First-principles data

According to PET-MAD-S 1.6 (machine-learned potential), In2AuSb3 (P-3m1) has a formation enthalpy of -0.02 eV/atom.
At the DFT-r2SCAN level, WMoTe4 (P-6m2) (-3% isotropic strain within the (0001) plane) shows a computed lowest direct band-gap energy E_dir of 1.133 eV.